First-principles data

HSE06 run on Al vacancy near the interface of a Si3N4 layer on the polar faces of Al0.25Ga0.75N, 1.4 Å deep in Al0.25Ga0.75N from interface 2, the N-polar (000-1) face of Al0.25Ga0.75N in contact with Si3N4, 4-fold N coordinated (remark: one site in one model; this method missed its lab check) finished: isotropic 14N hyperfine parameter at the most spin-polarized atom in charge state +2 = 50.3 MHz
HSE06 run on N on O's site near the interface of Al2O3 on Al0.25Ga0.75N(0001), 1.7 Å into the amorphous Al2O3 from interface 2, the N face, (000-1), of Al0.25Ga0.75N against Al2O3, at a site bonded to 3 Al (remark: one site in one model; this method missed its lab check) finished: isotropic 14N hyperfine parameter at the most spin-polarized atom in charge state 0 = 24.8 MHz